{"formula": "cubic MnCoNiSi", "sg": "F-43m, no. 216", "xc": "r2SCAN", "bulk modulus [GPa]": 193}
{"formula": "monoclinic strontium dialuminate", "sg": "C2/c, no. 15", "xc": "r2SCAN", "bulk modulus [GPa]": 114}
{"formula": "rhombohedral BaHf(BO₃)₂", "sg": "R-3, no. 148", "xc": "r2SCAN", "bulk modulus [GPa]": 100}
{"formula": "cubic Sr₂NiPdH₆", "sg": "Fm-3m, no. 225", "xc": "r2SCAN", "bulk modulus [GPa]": 85}
{"formula": "monoclinic RuAsP₃", "sg": "Pc, no. 7", "xc": "r²SCAN+rVV10", "bulk modulus [GPa]": 152}
{"formula": "Ga2Se5", "sg": "C2", "xc": "r²SCAN+rVV10", "bulk modulus [GPa]": 20}
{"formula": "hexagonal Pb₃Sn", "sg": "P6₃/m, no. 176", "xc": "r²SCAN+rVV10", "bulk modulus [GPa]": 47}
{"formula": "ZnAs2", "sg": "P21/c", "measured": "bulk modulus 56 GPa", "xc": "r2SCAN", "bulk modulus [GPa]": 60}
{"formula": "tetragonal Cu₃ScS₄", "sg": "I-42m, no. 121", "xc": "r2SCAN", "bulk modulus [GPa]": 78}
{"formula": "trigonal KGaAl₂SnP₄", "sg": "P3m1, no. 156", "xc": "r²SCAN+rVV10", "bulk modulus [GPa]": 57}
{"formula": "MgCd3Sb8", "sg": "C222", "xc": "r²SCAN+rVV10", "bulk modulus [GPa]": 36}
{"formula": "orthorhombic BaLu₂O₄", "sg": "Cmcm, no. 63", "xc": "r2SCAN", "bulk modulus [GPa]": 133}
{"formula": "orthorhombic KInSb₃P", "sg": "Pnma, no. 62", "xc": "r2SCAN", "bulk modulus [GPa]": 24}
{"formula": "tetragonal Co₄Ni₃Pt", "sg": "P4/mmm, no. 123", "xc": "r2SCAN", "bulk modulus [GPa]": 222}
{"formula": "monoclinic TiSeI", "sg": "P2₁/c, no. 14", "xc": "r²SCAN+rVV10", "bulk modulus [GPa]": 23}
{"formula": "tetragonal ZrNbC₂", "sg": "P4/mmm, no. 123", "xc": "r2SCAN", "bulk modulus [GPa]": 266}
{"formula": "rhombohedral Tl₂CaS₂", "sg": "R-3m, no. 166", "xc": "r²SCAN+rVV10", "bulk modulus [GPa]": 28}
{"formula": "SrNd2B15H2", "sg": "I4/mmm", "xc": "r2SCAN", "bulk modulus [GPa]": 141}
{"formula": "tetragonal K₄Ca₄Mn₈Sn₃Sb₅", "sg": "P4mm, no. 99", "xc": "r2SCAN", "bulk modulus [GPa]": 33}
{"formula": "tetragonal NaMgBi", "sg": "P4/nmm, no. 129", "xc": "r²SCAN+rVV10", "bulk modulus [GPa]": 27}
{"formula": "orthorhombic Ta₂WB₄", "sg": "Imm2, no. 44", "xc": "PBEsol", "bulk modulus [GPa]": 328}
{"formula": "hexagonal Hf₄B₄BiS", "sg": "P-6m2, no. 187", "xc": "r2SCAN", "bulk modulus [GPa]": 174}
{"formula": "trigonal LiInSeS", "sg": "P3m1, no. 156", "xc": "r2SCAN", "bulk modulus [GPa]": 49}
{"formula": "tetragonal AgGa₂AsS₂", "sg": "I-4m2, no. 119", "xc": "r2SCAN", "bulk modulus [GPa]": 68}
{"formula": "rhombohedral Sn₂Sb", "sg": "R-3m, no. 166", "xc": "r2SCAN", "bulk modulus [GPa]": 34}
{"formula": "Cd2GaAlSb2Te2", "sg": "Pm", "xc": "r²SCAN+rVV10", "bulk modulus [GPa]": 48}
{"formula": "Ni4SiB", "sg": "Pm", "xc": "r2SCAN", "bulk modulus [GPa]": 238}
{"formula": "tetragonal ScNb₇Ni₂", "sg": "P4/mmm, no. 123", "xc": "r2SCAN", "bulk modulus [GPa]": 158}
{"formula": "rhombohedral Ra₆TmAc(BO₃)₆", "sg": "R-3, no. 148", "xc": "r2SCAN", "bulk modulus [GPa]": 65}
{"formula": "monoclinic Ba₈In₈O₁₉", "sg": "Cm, no. 8", "xc": "r2SCAN", "bulk modulus [GPa]": 96}
{"formula": "monoclinic ordered Ga₁.₅Al₀.₅O₃", "sg": "Cm, no. 8", "xc": "r2SCAN", "bulk modulus [GPa]": 188}
{"formula": "trigonal YTiSbO₆", "sg": "P312, no. 149", "xc": "r2SCAN", "bulk modulus [GPa]": 162}